Computed values

- (1 1 0) Mg₂V₂O₇ surface (C2/m, #12): r²SCAN valence band maximum below the vacuum level 7.78 eV
- (0001) GaSbO₃ surface (R-3, #148): r²SCAN valence band maximum below the vacuum level 5.64 eV
- (1 0 0) ScAlF₆ surface (Fm-3m, #225): r²SCAN valence band maximum below the vacuum level 10.34 eV
- (1 0 2) ordered Mg₀.₂₅Cd₀.₂₅Zn₀.₅S surface (I-42m, #121): r²SCAN valence band maximum below the vacuum level 6.42 eV
- TlPO2F2 (Cmcm), (010) surface: r2SCAN+rVV10 valence band maximum below the vacuum level 7.17 eV
- (10-14) DyBO₃ surface (R-3c, #167): r²SCAN (remark: 4f levels left out) valence band maximum below the vacuum level 6.04 eV
- (1 1 0) double perovskite Cs₂TlAgCl₆ surface: r2SCAN+rVV10 valence band maximum below the vacuum level 6.58 eV
- (0 0 1) CsGaRhRuO₆ surface (C222₁, #20): r2SCAN+rVV10 valence band maximum below the vacuum level 2.90 eV
- (1 3 1) LiNi₅O₆ surface (C2/m, #12): r²SCAN valence band maximum below the vacuum level 4.81 eV
- (1 0 -1) Zn₂GaPN₄ surface (P2₁, #4): r²SCAN valence band maximum below the vacuum level 5.37 eV
- (1 1 -2) CaTiF₅ surface (C2/c, #15): r2SCAN+U+rVV10 valence band maximum below the vacuum level 4.50 eV
- (1 0 0) NaSbSe₂ surface (Fd-3m, #227): r²SCAN valence band maximum below the vacuum level 4.68 eV
- (0 0 1) α-Pb₃V₂O₈ surface (C2, #5): r²SCAN valence band maximum below the vacuum level 5.86 eV
- (1 0 0) Zn₂Sn₃Ta₂O₁₃ surface (P2₁/c, #14): r²SCAN valence band maximum below the vacuum level 6.06 eV
- (0 1 0) ordered Cu₂Cd₀.₅Zn₀.₅GeO₄ surface (Pbcm, #57): r²SCAN valence band maximum below the vacuum level 4.93 eV
- (1 0 0) NaLi₃TiTeSe₃ surface (P2₁2₁2₁, #19): r2SCAN+rVV10 valence band maximum below the vacuum level 5.68 eV